First-principles data

In-Ga-Zn oxide (amorphous, 2:1:2 metal atomic ratio), Zn atom (bonded to 4 O; 2.49 Å from the defect) at interstitial H (charge +1; as a hydroxyl; nearest metals Zn at 2.5 Å, Ga at 2.5 Å, Zn at 2.5 Å, In at 2.7 Å and In at 2.7 Å)
functional: r²SCAN
remark: such values missed their lab check; a learned potential made the glass; includes a lasting rearrangement of the glass
quadrupole coupling C_Q of ⁶⁷Zn: 23.8 MHz
field-gradient asymmetry η: 0.74

In-Ga-Zn oxide (amorphous, 1:4:1 metal atomic ratio), O atom (bonded to 2 Ga and 1 Zn; 3.19 Å from the defect) at an O vacancy (charge 0; the missing O was bonded to 3 Ga; nearest metals Ga at 1.4 Å, Ga at 1.7 Å, Ga at 2.4 Å, Ga at 3.5 Å and In at 3.6 Å)
functional: r²SCAN
remark: not checked against measurements; a learned potential made the glass; with the core hole its sign may differ
initial-state O 1s binding-energy shift (relative to its element's mean in the defect-free film): -0.65 eV
initial-state O 1s binding-energy shift (relative to the same atom without the defect): -0.14 eV

gaseous GaMe2(NHMe), name: dimethyl(methylamido)gallium
functional: G0W0@ωB97X-D3(BJ)//ωB97X-D3(BJ)
binding energy of occupied level 1 (counted from the highest, with levels of like energy grouped): 8.7 eV

t-phase Hf0.25Zr0.75O2 (P42/nmc) with 6.25% Sr (cation-site basis) and 3.12% compensating O vacancies (O-site basis), stress-free, one quasi-random Zr23Hf7Sr2O62 cell
functional: HSE06
remark: not checked against measurements; the tetragonal cell is distorted, and is tetragonal only on average; nearer to cubic than to tetragonal
shortest edge of the pseudocubic cell: 5.124 Å
middle edge of the pseudocubic cell: 5.135 Å
longest edge of the pseudocubic cell: 5.153 Å

hydroxylated monoclinic HfO2 (-111) facet with 2.3 terminal OH and 2.3 μ-OH groups per nm², surface O atom (bonded to 2 Hf, and to Ti of the adsorbate; 0.5 Å below the adsorbate-free surface's top heavy atom) beside intact adsorbed TiI4, coverage 0.76 per nm²
functional: r2SCAN ΔSCF on r2SCAN+rVV10 geometries
remark: its lab check passed, but had no case like this; a bond of the surface opens
core-level O 1s binding energy (from the vacuum level of the adsorbate-free surface, calibrated to one measured line): 535.95 eV
core-level O 1s binding-energy shift (relative to the substrate's own line): 0.74 eV
initial-state part of the O 1s shift (relative to the substrate's own line): 1.12 eV
final-state (screening) part of the O 1s shift (relative to the substrate's own line): -0.38 eV

gaseous Al(OAc)2, name: bis(acetato)aluminium
functional: G0W0@ωB97X-D3(BJ)//ωB97X-D3(BJ)
remark: not checked against measurements
binding energy of occupied level 7 (counted from the highest, with levels of like energy grouped): 14.9 eV
binding energy of occupied level 8 (counted from the highest, with levels of like energy grouped): 16.4 eV
binding energy of occupied level 9 (counted from the highest, with levels of like energy grouped): 16.7 eV
binding energy of occupied level 10 (counted from the highest, with levels of like energy grouped): 16.8 eV
binding energy of occupied level 11 (counted from the highest, with levels of like energy grouped): 17.1 eV
binding energy of occupied level 12 (counted from the highest, with levels of like energy grouped): 17.4 eV

hafnon (hafnium orthosilicate), Si-vacancy pair (Si_Hf–v_Hf), charge 0, spin 1, about C1 symmetry, nucleus: Hf with 8 O at 1.99 to 2.37 Å, 2.37 Å from the atom with the most spin
functional: DD-PBE0 on HSE06 geometries
net spin on the atom (in its Voronoi cell): -0.009 electrons

Al (aluminum) (space group Fm-3m), randomly placed Ir atoms on Al sites, 12.0 per 100 lattice sites
functional: PBEsol
typical distance from Ir to the nearest Ir: 3.09 Å
typical distance from Ir to the nearest Al: 2.62 Å
typical distance from Al to the nearest Al: 2.72 Å

normal Si-Si bond in the near-interface region of SiO2 on (001)-oriented Si (model 3), 1.6 Å into the Si from interface 1, total charge 0, reaction: Si-Si + H2S → Si-SH + H-Si
functional: HISS
remark: one path at one site in one model; an end point may not be fully relaxed; not checked against measurements
energy of the initial state relative to the neutral site alone and H2S in the gas: 0.94 eV

Hf0.5Zr0.5O2:Mg (Pca2₁, 6.25% cation-site substitution, 3.12% of O sites vacant for charge balance), (001) film at 0% biaxial strain, one quasi-random Hf15Zr15Mg2O62 cell, uniform polarization reversal with the polar and spacer layers swapping roles
functional: HSE06 on r2SCAN+rVV10 geometries
remark: not checked against measurements
switching barrier: 51.2 meV per formula unit

rutile (TiO2)_16 cell with B occupying 3 of the Ti sites and 1 of the interstitial sites, lowest arrangement found, stress-free, space group P1, the ideal rutile cell's axes a ≤ b
functional: r2SCAN+rVV10
remark: not checked against measurements; the rutile cell can't hold a distortion that may lower it
lattice constant a: 4.604 Å
lattice constant b: 4.669 Å
lattice constant c: 2.866 Å
volume per formula unit: 30.80 Å³
largest deviation of a cell angle from 90°: 0.3 degrees

wurtzite-phase Al0.86Sc0.14N (0001) layer between two grounded N-terminated MoN (0001) contacts, 8 cation planes thick, ordered alloy with zigzag chains of the rarer cation, NiAs-type MoN strained to fit the film, abrupt single-domain model
functional: r2SCAN+rVV10
remark: not checked against measurements
mean out-of-plane polar cation-anion offset in the bulk: 0.56 Å